Calculated properties

A sheet of BiSbSe2Te was studied in PBE0@PBE, where its calculated bandgap equals 2.0 eV.
Within rSCAN, tetragonal SnPbSeTe (space group P4/mmm) is found to have a calculated bandgap of 0.0 eV.
H-phase AlTi2N was studied in DFT (LDA), where its calculated bandgap equals 0.0 eV. In experiments on it, the band gap is 0 eV (MAX phase, a metal, no gap).
Within rVV10, cubic La4SbBi3 (space group Pm-3m) is found to have a calculated bandgap of 0.0 eV.
tetragonal Al3Li (space group I4/mmm) was studied in optB86b-vdW, where its calculated bandgap equals 0.0 eV.
rhombohedral PdCl2 (space group R-3m) was studied in DFT (LDA), where its calculated bandgap equals 0.0 eV.
tetragonal ordered CdS0.5Te0.25Se0.25 (space group P-4m2) (1 + 1 superlattice) was studied in hybrid DFT (HSE06), where its calculated bandgap equals 1.5 eV.
rhombohedral InScB2O6 (space group R-3) (1 + 1 superlattice) was studied in DFT (LDA), where its calculated bandgap equals 4.0 eV.
tetragonal ordered Mg0.25Zn0.25Cd0.5Te (space group P-4m2) (1 + 1 superlattice) was studied in GLLB-SC, where its calculated bandgap equals 2.1 eV.
LiAgTa2O6 (space group R32) (1 + 1 superlattice) was studied in DFT (r2SCAN), where its calculated bandgap equals 2.3 eV.
zinc blende GaAs was studied in GW (G0W0 from PBE), where its calculated bandgap equals 1.0 eV. In the lab, it shows a band gap of 1.43 eV (bulk).
hexagonal WNbSe4 (space group P-6m2) was studied in PW91, where its calculated bandgap equals 0.0 eV.
orthorhombic NiFeB2 (space group Amm2) was studied in DFT-PBE, where its calculated bandgap equals 0.0 eV.
Within DFT-PBE, TaSF2 (space group P4/mmm) is found to have a calculated bandgap of 0.0 eV.
Within HSE06@PBE, orthorhombic ordered In0.5Al0.5As0.5P0.5 (space group Pmm2) is found to have a calculated bandgap of 1.8 eV.
tetragonal AgNaCl2 (space group P4/mmm) (1 + 1 superlattice) was studied in DFT-PBE, where its calculated bandgap equals 1.5 eV.
Within DFT (r2SCAN), monoclinic GaAlIn2Sc2N6 (space group Cm) (1 + 1 superlattice) is found to have a calculated bandgap of 2.1 eV.
Within r²SCAN+D3(BJ), a sheet of Sb2Se3 is found to have a calculated bandgap of 0.8 eV.
Within DFT-PBE, a sheet of GaSe is found to have a calculated bandgap of 2.0 eV.
Within r²SCAN+D3(BJ), cubic perovskite BaGeO3 (space group Pm-3m) is found to have a calculated bandgap of 0.0 eV.
Within DFT-PBEsol, monoclinic In3Mg3SiGe (space group Pm) (1 + 1 superlattice) is found to have a calculated bandgap of 0.0 eV.
Within DFT-PBE, rhombohedral ordered Hg0.5Zn0.5Se (space group R3m) is found to have a calculated bandgap of 0.0 eV.
Within LDA (VWN), orthorhombic PdPtGe2 (space group Pmc21) is found to have a calculated bandgap of 0.0 eV.
orthorhombic RuMo2TiCN (space group Imm2) (1 + 1 superlattice) was studied in DFT-PBE, where its calculated bandgap equals 0.0 eV.